Simulation summary

Within DFT (r2SCAN), PtCo5Al6 in Cmmm is found to have a ΔH_f of -0.65 eV per atom.